Calculated properties

[ωB97M-V//ωB97X-D3(BJ)] the reactant complex of the gas-phase oxidative addition Rh(MeCp) + SiHCl3 → RhH(SiCl3)(MeCp), triplet (remark: not checked against measurements): relative enthalpy at 298 K (vs. separated reactants) = -63.2 kJ/mol
[PBE0-D3(BJ)//ωB97X-D3(BJ)] the product complex of the gas-phase silylation Rh(Me-amd)(CO)2 + Si2H6 → Rh(SiH3)(CO)2 + SiH3N(C(CH3)(NCH3))(CH3), singlet; Me-amd: N,N'-dimethylacetamidinate (remark: not checked against measurements): relative enthalpy at 298 K (vs. separated reactants) = -88.5 kJ/mol
[PBE0-D3(BJ)//ωB97X-D3(BJ)] entrance-channel complex for gas-phase formation of GeH₃SiHCl₂ from SiH₂Cl₂ and GeH₂ by insertion, calculated as a singlet (remark: not checked against measurements): relative enthalpy at 298 K (vs. separated reactants) = -42.0 kJ/mol
[r2SCAN-D4//ωB97X-D3(BJ)] product complex (PC) for SiH₃N(CH₃)₂ + H₂O₂ → SiH₃OOH + HN(CH₃)₂ (protolysis, gas phase), calculated as a singlet (remark: not checked against measurements): relative enthalpy at 298 K (vs. separated reactants) = -80.4 kJ/mol
[ωB97M-V//ωB97X-D3(BJ)] product complex (PC) for ZrF₄ + HBr → ZrBrF₃ + HF (protolysis, gas phase), calculated as a singlet (remark: not checked against measurements): relative enthalpy at 298 K (vs. separated reactants) = -10.7 kJ/mol
[ωB97M-V//ωB97X-D3(BJ)] the product complex of the gas-phase abstraction WOF4 + GeH3 → WOF3 + GeH3F, doublet (remark: not checked against measurements; strong spin-orbit coupling is left out): relative enthalpy at 298 K (vs. separated reactants) = -87.5 kJ/mol
[PW6B95-D3(BJ)//ωB97X-D3(BJ)] gas-phase complex formed between MoI₄ and (CH₃)₂NNH₂ before protolysis releases HI and leaves Mo(CH₃N(CH₃)NH)I3, triplet state (remark: not checked against measurements): relative enthalpy at 298 K (vs. separated reactants) = -85.4 kJ/mol
[PBE0-D3(BJ)//ωB97X-D3(BJ)] the reactant complex of the gas-phase abstraction TaF5 + GeH3 → TaF4 + GeH3F, doublet (remark: not checked against measurements; strong spin-orbit coupling is left out): relative enthalpy at 298 K (vs. separated reactants) = -20.6 kJ/mol
[ωB97M-V//ωB97X-D3(BJ)] reactant complex of the gas-phase reaction Ru(C2H5)Cp(CO)2 + SiCl(OSiH3)3 → Ru(C2H5)Cl(CO)2 + Si(OSiH3)3(cyclo[CHCHCHCHCH]), singlet; second reactant: a molecular model of a chloride; surface modeled: silica (remark: not checked against measurements): relative enthalpy at 298 K (vs. separated reactants) = -24.0 kJ/mol
[r2SCAN-D4//ωB97X-D3(BJ)] intermediate in the addition CrO₂Cl₂(g) + BCl₃(g) → CrO(BCl₂O)Cl₃(g), 2S+1 = 1, both reactant-side and product-side bonds present (remark: not checked against measurements): relative enthalpy at 298 K (vs. separated reactants) = 38.5 kJ/mol
[r2SCAN-D4//ωB97X-D3(BJ)] reactant complex (RC) of the protolysis Nb(NH₂)F₄(g) + NH₃(g) → Nb(NH₂)₂F₃(g) + HF(g), calculated as a singlet (remark: not checked against measurements): relative enthalpy at 298 K (vs. separated reactants) = -86.6 kJ/mol
[PBE0-D3(BJ)//ωB97X-D3(BJ)] product complex of the gas-phase abstraction Mo(PhMe)2 + OH → Mo(cyclo[C(CH2)CHCHCHCHCH])(PhMe) + H2O, multiplicity = 2 (remark: not checked against measurements): relative enthalpy at 298 K (vs. separated reactants) = -155.5 kJ/mol
[ωB97M-V//ωB97X-D3(BJ)] exit-channel complex of the gas-phase protolysis RhF₆ + (CH₃)₂NNH₂ ⟶ Rh(CH₃N(CH₃)NH)F₅ + HF, total spin 3/2 (remark: not checked against measurements): relative enthalpy at 298 K (vs. separated reactants) = -392.1 kJ/mol
[ωB97M-V//ωB97X-D3(BJ)] initial complex of MoO₂F₂ with SiH(CH₃)₃ on the gas-phase ligand-exchange pathway to MoH(O)₂F + SiF(CH₃)₃, calculated as a singlet (remark: not checked against measurements): relative enthalpy at 298 K (vs. separated reactants) = -18.4 kJ/mol
[r2SCAN-D4//ωB97X-D3(BJ)] reactant complex (RC) of the protolysis Al(C₂H₅)₃(g) + CH₃CH₂OH(g) → Al(CH₃CH₂O)(C₂H₅)₂(g) + C₂H₆(g), calculated as a singlet (remark: not checked against measurements): relative enthalpy at 298 K (vs. separated reactants) = -88.0 kJ/mol
[r2SCAN-D4//ωB97X-D3(BJ)] intermediate of the gas-phase silylation Ir(EtCp)(CO)2 + SiH4 → Ir(SiH3)(CO)2 + EtCpH, singlet, whose only reacting bonds are the old Ir-C and the new Ir-Si; EtCpH: 1-ethylcyclopentadiene (remark: not checked against measurements): relative enthalpy at 298 K (vs. separated reactants) = -2.0 kJ/mol